| Compound | Space group | Case | Functional | Remark | Result |
|---|---|---|---|---|---|
| gaseous ZnH(OSiMe3) | - | name: hydrido(trimethylsiloxo)zinc | CCSD(T)//ωB97X-D3(BJ) | not checked against measurements | vertical IE 9.91 eV; adiabatic ionization energy 8.96 eV; EA_ad 0.01 eV; vertical electron detachment energy of the anion 1.24 eV |
| hexagonal La2O3 | P-3m1 | nitrogen at the oxygen position paired with interstitial hydrogen (N_O–H_i), charge -1, spin 1/2, on the O site with 6 La at a mean 2.73 Å, about C3v symmetry, nucleus: La with 7 O at 2.36 to 2.82 Å, 4.23 Å from the atom with the most spin, mean of 3 alike | hybrid DFT (HSE06) | hardly checked against measurements for such a metal; this charge is never the stable one; the orbital term is left out, and may be large; the isotropic part lacks core polarization | ¹³⁹La isotropic hyperfine coupling constant -9.68 MHz; lanthanum-139 axial hyperfine parameter b (with A∥ = a + 2b) 2.13 MHz |
| SiC | F-43m | in shear on (110) along [001], other stresses relaxed | RPBE | - | τ_true at shear strain γ = 21% 45.0 GPa; τ_true at shear strain γ = 24.5% 49.1 GPa; τ_true at shear strain γ = 25.4% 49.0 GPa; τ_true at shear strain γ = 26.2% 49.2 GPa; τ_true at shear strain γ = 26.7% 48.5 GPa; τ_true at shear strain γ = 27.1% 48.1 GPa |
| breaking of the Al-O bond in a cluster model of Al2O3, AlCl2(H2O)-OAl(OH)2(H2O), on reaction with H3PO4 in the aqueous phase | - | 3 further explicit waters, etchant at 1 mol/L, a path on which the metal first binds the new group | B3LYP-D4/C-PCM | this method missed its lab check; the metal has fewer neighbors than in many solids, so may react far more easily than its film; the metal may hold too few waters; ωB97M-V's barriers on metals are below measured ones; forms with a further bridge, which can be much lower, were left out | G(top) − G(bottom) at 25 °C for the two points that set the ωB97M-V barrier 34.4 kJ mol⁻¹ |